crystal	system	method	remark	result
first transition state (TS1) for HF2⁻ attack on Si(GeH3)(OH)2-GeH3 (a cluster representing SiGe) leading to Si–Ge bond rupture in water	6 further explicit waters, etchant at 1 mol/L, associative path; at this point: Si-F forms	B3LYP-D4/C-PCM	-	Si–Ge distance to the leaving group 2.389 Å; imaginary frequency magnitude 88 1/cm; length of the partially formed Si-F bond 2.212 Å; angle between the forming bond and the leaving-group bond 79 °
SiH3 on N(CH3)2/Mo(321) at a precoverage of 3.6 N(CH3)2/nm²	1.11 nm² surface supercell	RPBE//rev-vdW-DF2	the same calculation in rev-vdW-DF2 missed its lab check on clean surfaces; an adsorbed state may be short-lived	formation energy (reference species: SiH4(g), H2(g)) -0.61 eV; E_ads − E_ads(clean surface), positive if weaker 1.28 eV